Computed values

Compound & Symmetry & Functional & Real part of the relative permittivity at 633 nm & Imaginary part of the dielectric function at 633 nm \\
\hline
Ti3PtN & Cmcm & r2SCAN & 0.18 & 22 \\
Pt$_{6}$Ca$_{2}$BP & Pmmn & r2SCAN & -2.1 & 16 \\
RuZn3 & Pm-3m & r2SCAN & 3.4 & 8.1 \\
ErPtSi & Pnma & r2SCAN & 2.2 & 14 \\
Sn$_{4}$Zn$_{2}$Au & R$\bar{3}$m & r2SCAN & -25 & 23 \\
beta-Ni$_{3}$Sb & - & r2SCAN & -2.0 & 8.1 \\
Mg2Cu5Zn5 & Pmmm & r2SCAN & -19 & 17 \\
SrRhPdSnSb & P4/nmm & r2SCAN & -5.8 & 8.9 \\
In2Ta3S6 & R32 & r2SCAN & 7.5 & 9.1 \\
Y2Ru12Si7 & P-6 & r2SCAN & 1.2 & 25 \\
AgPt$_{2}$Ca$_{2}$ & C2/c & r2SCAN & 2.0 & 13 \\
Ni$_{3}$MgN & Pm$\bar{3}$m & r2SCAN & 1.4 & 11 \\